When Fe₄AlSi (P3m1, trigonal) is calculated with r2SCAN, the density ρ is 6.62 g/cm3, the energy relative to competing phases is 83 meV per atom, the energy of cohesion is 4.64 eV per atom and the DOS(EF) is 0.76 per eV per atom. We ran r2SCAN+rVV10 on Sn₉Te₁₀ (P4/mmm, tetragonal) and found that its density ρ is 6.37 g/cm3, its energy of cohesion is 3.18 eV per atom and its DOS(EF) is 0.489 per eV per atom. We ran r2SCAN+D4 on Ge3I4Br2 (P-3m1) and found that its density ρ is 4.78 g/cm3. When tetragonal perovskite SrSnO₃ is calculated with r2SCANh, the theoretical band gap Eg is 3.50 eV. Measurements on SrSnO3 (Pnma) find a band gap of 4.16 eV. We ran HSE06 on Ga₂Cr₁₁S₁₆ (C2/m, monoclinic) and found that its theoretical band gap Eg is 0.00 eV. We ran r2SCAN on Ni3Rh3Ge2As2 (Amm2) and found that its density ρ is 8.55 g/cm3, its energy of cohesion is 4.74 eV per atom and its DOS(EF) is 0.389 per eV per atom. We ran r2SCAN+rVV10 on Be4TeSe3 (P3m1) and found that its ΔEf is -0.78 eV per atom. We ran r2SCAN on TaReO₆ (Cmme, orthorhombic) and found that its density ρ is 4.59 g/cm3, its energy relative to competing phases is 59 meV per atom and its energy of cohesion is 6.28 eV per atom. We ran r2SCAN on RbAgHfTe₂S(10-1) (P2₁/m, monoclinic) and found that its IP is 1.78 eV. We ran r2SCAN+rVV10 on YCu₂As₂ (P-3m1, trigonal) (spin-paired calculation) and found that its incompressibility is 100 GPa. When AgCuInGaS₄ (I-4, tetragonal) is calculated with HSE06, the theoretical band gap Eg is 1.63 eV. When SnSbTeSI (R-3m, rhombohedral) is calculated with r2SCAN+rVV10, the density ρ is 5.57 g/cm3 and the energy of cohesion is 2.99 eV per atom. When ordered Cs₀.₅Li₀.₅Al₂SbTe₂ (I-4m2, tetragonal) is calculated with r2SCAN+rVV10, the ΔEf is -0.66 eV per atom. When Li₂MgC₃ (P-4n2, tetragonal) is calculated with DD-RSH-CAM, the theoretical band gap Eg is 2.61 eV. When BaAu₂SnSe₄ (P-42₁c, tetragonal) is calculated with r2SCAN, the net magnetic moment μ is 0.00 μB/atom. When Ca₂Mg₂RuO₂ (I4/mmm, tetragonal) is calculated with r2SCAN+rVV10, the density ρ is 4.16 g/cm3, the energy relative to competing phases is 126 meV per atom, the energy of cohesion is 4.71 eV per atom and the DOS(EF) is 0.35 per eV per atom. We ran r2SCAN+rVV10 on MgIn₄Te₄ (R-3m, rhombohedral) and found that its volume per atom is 30.0 Å3/atom. We ran r2SCAN on IrPd₄Sb₅(112) (C2/c, monoclinic) and found that its γ_surf is 0.75 J m-2. We ran r2SCAN on WP₃ (Pnma, orthorhombic) and found that its density ρ is 7.11 g/cm3, its energy relative to competing phases is 100 meV per atom, its energy of cohesion is 4.77 eV per atom and its DOS(EF) is 0.34 per eV per atom. We ran r2SCAN on a neutral O-site vacancy in NaWO₃ (Im-3, cubic) and found that its vacancy-induced change in total magnetic moment is 0.00 Bohr magnetons. We ran r2SCAN on Li₇Sr₈Mg₃Ga₈Al₁₄N₃₁ (P1, triclinic) and found that its volume per atom is 12.1 Å3/atom. We ran r2SCAN on Gd₈AgGa₇O₂₄(10-1) (P-1, triclinic) and found that its γ_surf is 1.21 J m-2. When ordered K₁.₅Na₁.₅Be₂ZnP₃(111) (C2/m, monoclinic) is calculated with r2SCAN, the γ_surf is 0.68 J m-2. When Sc₂CS (R-3m, rhombohedral) is calculated with r2SCAN, the density ρ is 3.65 g/cm3, the energy relative to competing phases is -62 meV per atom and the energy of cohesion is 6.21 eV per atom.